DFT results

PBEsol gives a (010) slab of CuHgO2 (space group #12) (7.5 Å thin film) a magnetization M of 0.05 μB/atom.
r2SCAN+rVV10 predicts that a (001) slab of MnSe2O5 (space group #15) (7.6 Å thin film) has a magnetization M of 0.62 μB/atom.
r²SCAN gives a (11-20) slab of hexagonal Gd2O2S (3.8 Å thin film) a magnetization M of 2.80 μB/atom.
r²SCAN predicts that a (10-11) slab of TiPt2Al4 (space group #166) (10.9 Å thin film) has a magnetization M of 0.14 μB/atom.
PBEsol predicts that NaPrS2 (space group Fddd) has a magnetization M of 0.50 μB/atom.
LDA gives a sheet of VSb3Se8 (space group R-3m) (2 layers) a magnetization M of 0.08 μB/atom.
PBEsol+SOC predicts that Pt5Ni (space group #65) has a magnetization M of 0.17 μB/atom.
PBEsol predicts that a (110) slab of Co3Ga2 (space group #123) (5.9 Å thin film) has a magnetization M of 0.51 μB/atom.
HSE06 predicts that zircon-type DyVO4 has a magnetization M of 0.83 μB/atom.
AM05 predicts that the (100) surface of beta-RbCrCl3 (space group C2/m) (12.0 Å film) (remark: not the ground state) has a magnetization M of 0.80 μB/atom.
PBEsol predicts that NpFe2Ge2 (space group #139) (remark: doubtful) has a magnetization M of 0.54 μB/atom.
HSE06 predicts that a (001) slab of monoclinic MnGeO3 (7.7 Å thin film) (remark: not the ground state) has a magnetization M of 1.00 μB/atom.
PBEsol gives FeRh5Pt4 (space group P4/mmm) (remark: not the ground state) a magnetization M of 0.22 μB/atom.
mBEEF predicts that a slab cut parallel to the (100) plane of TaSiP (approximately 8 Å thick, indexed in the ordered unit cell, with V on the outermost Ta sites) has a magnetization M of 0.13 μB/atom.
HSEsol gives NdNi2Sb2 (space group #129) a magnetization M of 0.75 μB/atom.
PBEsol predicts that a (110) slab of Hf2CrRh (space group #123) (9.0 Å thin film) has a magnetization M of 0.50 μB/atom.